## Al2S2IBr (space group Cm)
PBEsol results
remark: doubtful: it includes the strain energy of another functional's geometry
formation energy: -1.05 eV per atom

## Al5P2As2Sb (space group R3m)
rVV10 results
formation energy: -0.45 eV per atom

## Mo2Ru4RhAl (space group R-3m)
HSE06 results
formation energy: -0.23 eV per atom

## NbWC2 (space group Pmm2)
r2SCAN results
formation energy: -0.22 eV per atom

## CdCaBaSb2 (space group Cmc2_1)
PET-MAD-S 1.6 (machine-learned potential) results
formation energy: -1.08 eV per atom

## HfSr2Te4 (space group Pbam)
AM05 results
remark: doubtful: it includes the strain energy of another functional's geometry
formation energy: -1.22 eV per atom

## AuK4ICl2 (space group P2/m)
MACE-MPA-0 (machine-learned potential) results
formation energy: -1.49 eV per atom

## ScTiInAl (space group I4/mmm)
PET-OMat-S (machine-learned potential) results
formation energy: -0.32 eV per atom

## SnHf5Se12 (space group F222)
PBEsol results
formation energy: -1.07 eV per atom

## GaZn2KSe4 (space group I-4)
MACE-MPA-0 (machine-learned potential) results
formation energy: -0.68 eV per atom

## Ni2ReTi3 (space group P4/mmm)
RPA@r2SCAN results
formation energy: -0.39 eV per atom

## Al4CdP4Se (space group R3m)
BEEF-vdW results
formation energy: -0.61 eV per atom